Q: What does rev-vdW-DF2 give for the reaction CCHCHCO* → CHCHC* + CO* on Rh(211)?
A: The TS bond distance of the cleaving C–C bond is 1.77 angstrom, the imaginary frequency of the transition state (magnitude, rigid slab) is 406 cm^-1, the total net Bader charge of the adsorbed species in the TS geometry is -0.56 e and the zero-point energy contribution to the forward activation barrier is -0.02 eV.

Q: What does rev-vdW-DF2 give for decomposition of adsorbed CCHCH2CCCHC to adsorbed CHCCCH2CHC and adsorbed atomic carbon on the Ir(111) surface?
A: The TS bond distance of the cleaving C–C bond is 2.13 angstrom, the imaginary frequency of the transition state (magnitude, rigid slab) is 366 cm^-1, the total net Bader charge of the adsorbed species in the TS geometry is -1.02 e and the zero-point energy contribution to the forward activation barrier is -0.09 eV.

Q: What does rev-vdW-DF2 give for the dissociation of cyclo[C(CCH)CCHCHCHCH]* into cyclo[C(C)CCHCHCHCH]* and CH* on Ru(10-15)?
A: The TS bond distance of the cleaving C–C bond is 2.06 angstrom, the imaginary frequency of the transition state (magnitude, rigid slab) is 351 cm^-1, the total net Bader charge of the adsorbed species in the TS geometry is -1.38 e and the zero-point energy contribution to the forward activation barrier is -0.06 eV.

Task: estimate the rev-vdW-DF2 result for the reaction CHCHCCHCH* → CHCHC* + C2H2* on Si-terminated PtSi(011) (axes b < a < c).
Answer: TS bond distance of the cleaving C–C bond 2.16 angstrom, imaginary frequency of the transition state (magnitude, rigid slab) 422 cm^-1, total net Bader charge of the adsorbed species in the TS geometry -2.40 e and zero-point energy contribution to the forward activation barrier -0.11 eV

Q: What does rev-vdW-DF2 give for the surface reaction CHCCH_ads → CHC_ads + CH_ads at the Ni/Si-terminated (111) surface of NiSi (remark: the barrier may be too low, as DFT didn't follow the whole path)?
A: The TS bond distance of the cleaving C–C bond is 2.10 angstrom, the imaginary frequency of the transition state (magnitude, rigid slab) is 302 cm^-1, the total net Bader charge of the adsorbed species in the TS geometry is -3.15 e and the zero-point energy contribution to the forward activation barrier is -0.07 eV.

Q: What does rev-vdW-DF2 give for the reaction CCHCHCCHCC* → CHCCHCC* + CHC* on Mo(110)?
A: The TS bond distance of the cleaving C–C bond is 1.80 angstrom, the imaginary frequency of the transition state (magnitude, rigid slab) is 269 cm^-1, the total net Bader charge of the adsorbed species in the TS geometry is -3.40 e and the zero-point energy contribution to the forward activation barrier is -0.13 eV.

Task: estimate the rev-vdW-DF2 result for the reaction CCCC* → 2 C2* on Al-terminated θ-CuAl2(001) (remark: the surface itself rearranges).
Answer: TS bond distance of the cleaving C–C bond 2.17 angstrom, imaginary frequency of the transition state (magnitude, rigid slab) 245 cm^-1, total net Bader charge of the adsorbed species in the TS geometry -4.00 e and zero-point energy contribution to the forward activation barrier -0.06 eV

Q: What does rev-vdW-DF2 give for the elementary step CHCN* + * → CH* + CN* on Si-terminated CoSi2(111)?
A: The TS bond distance of the cleaving C–C bond is 2.24 angstrom, the imaginary frequency of the transition state (magnitude, rigid slab) is 323 cm^-1, the total net Bader charge of the adsorbed species in the TS geometry is -2.31 e and the zero-point energy contribution to the forward activation barrier is -0.08 eV.

Q: What does rev-vdW-DF2 give for CHC(a) → CH(a) + C(a), TiN(100), N/Ti termination?
A: The TS bond distance of the cleaving C–C bond is 2.33 angstrom, the imaginary frequency of the transition state (magnitude, rigid slab) is 201 cm^-1, the total net Bader charge of the adsorbed species in the TS geometry is -0.09 e and the zero-point energy contribution to the forward activation barrier is -0.03 eV.

Task: estimate the rev-vdW-DF2 result for the decomposition of a surface-bound C6 chain to 2 CCC adsorbates on aluminum-terminated Al3Ti(110) (chain-C6: a chain of bare carbon atoms) (remark: the surface itself rearranges).
Answer: TS bond distance of the cleaving C–C bond 1.97 angstrom, imaginary frequency of the transition state (magnitude, rigid slab) 353 cm^-1, total net Bader charge of the adsorbed species in the TS geometry -5.49 e and zero-point energy contribution to the forward activation barrier -0.02 eV

Task: estimate the rev-vdW-DF2 result for the reaction cyclo[CCHCHCHCHCH]* → CHCHCHCHCHC* on Si-terminated tetragonal MoSi2(112) (remark: the surface itself rearranges; a much lower path may exist).
Answer: TS bond distance of the cleaving C–C bond 2.06 angstrom, imaginary frequency of the transition state (magnitude, rigid slab) 338 cm^-1, total net Bader charge of the adsorbed species in the TS geometry -1.83 e and zero-point energy contribution to the forward activation barrier -0.12 eV

Q: What does rev-vdW-DF2 give for opening of the adsorbed cyclo[CCCHCHCHCH] ring into CCHCHCHCHC* on Si-terminated Mo3Si(110)?
A: The TS bond distance of the cleaving C–C bond is 2.20 angstrom, the imaginary frequency of the transition state (magnitude, rigid slab) is 286 cm^-1, the total net Bader charge of the adsorbed species in the TS geometry is -1.74 e and the zero-point energy contribution to the forward activation barrier is -0.11 eV.

Task: estimate the rev-vdW-DF2 result for the surface reaction CCHCHCHCCC_ads → CCHCHCHC_ads + C2_ads at the Al/Ni-terminated (110) surface of NiAl.
Answer: TS bond distance of the cleaving C–C bond 2.05 angstrom, imaginary frequency of the transition state (magnitude, rigid slab) 302 cm^-1, total net Bader charge of the adsorbed species in the TS geometry -3.33 e and zero-point energy contribution to the forward activation barrier -0.07 eV

Q: What does rev-vdW-DF2 give for the reaction CCHCHCC* → CHCHCC* + C* on Mo/N-terminated β-Mo2N(001)?
A: The TS bond distance of the cleaving C–C bond is 1.87 angstrom, the imaginary frequency of the transition state (magnitude, rigid slab) is 253 cm^-1, the total net Bader charge of the adsorbed species in the TS geometry is -2.61 e and the zero-point energy contribution to the forward activation barrier is -0.05 eV.

Q: What does rev-vdW-DF2 give for the decomposition of a surface-bound C6 chain to 2 CCC adsorbates on silicon-terminated TaSi2(10-12) (chain-C6: a chain of bare carbon atoms) (remark: the surface itself rearranges; a much lower path may exist)?
A: The TS bond distance of the cleaving C–C bond is 1.97 angstrom, the imaginary frequency of the transition state (magnitude, rigid slab) is 448 cm^-1, the total net Bader charge of the adsorbed species in the TS geometry is -4.37 e and the zero-point energy contribution to the forward activation barrier is -0.10 eV.

Q: What does rev-vdW-DF2 give for the elementary step C2H2_ad → 2 CH_ad on Si-terminated NiSi2(111) (remark: a much lower path may exist)?
A: The TS bond distance of the cleaving C–C bond is 2.46 angstrom, the imaginary frequency of the transition state (magnitude, rigid slab) is 195 cm^-1, the total net Bader charge of the adsorbed species in the TS geometry is -2.39 e and the zero-point energy contribution to the forward activation barrier is -0.12 eV.

Task: estimate the rev-vdW-DF2 result for the reaction CCHCC* → CHC* + C2* on Co(0001).
Answer: TS bond distance of the cleaving C–C bond 1.99 angstrom, imaginary frequency of the transition state (magnitude, rigid slab) 221 cm^-1, total net Bader charge of the adsorbed species in the TS geometry -1.54 e and zero-point energy contribution to the forward activation barrier -0.07 eV

Q: What does rev-vdW-DF2 give for the reaction CHC(C)O* → CCO* + CH* on Cu(111) (remark: a lower path, on which other bonds change too, may exist)?
A: The TS bond distance of the cleaving C–C bond is 1.91 angstrom, the imaginary frequency of the transition state (magnitude, rigid slab) is 500 cm^-1, the total net Bader charge of the adsorbed species in the TS geometry is -1.05 e and the zero-point energy contribution to the forward activation barrier is -0.06 eV.

Q: What does rev-vdW-DF2 give for CCCCC* decomposition to CCC* + C2* on an Si-terminated MnP-type RhSi(011) slab with axes labelled so that b < a < c (remark: a much lower path may exist)?
A: The TS bond distance of the cleaving C–C bond is 2.02 angstrom, the imaginary frequency of the transition state (magnitude, rigid slab) is 429 cm^-1, the total net Bader charge of the adsorbed species in the TS geometry is -2.62 e and the zero-point energy contribution to the forward activation barrier is -0.08 eV.

Q: What does rev-vdW-DF2 give for the surface reaction CCCCC_ads → CCC_ads + C2_ads at the Al/Ir-terminated (110) surface of IrAl?
A: The TS bond distance of the cleaving C–C bond is 2.02 angstrom, the imaginary frequency of the transition state (magnitude, rigid slab) is 475 cm^-1, the total net Bader charge of the adsorbed species in the TS geometry is -2.18 e and the zero-point energy contribution to the forward activation barrier is -0.03 eV.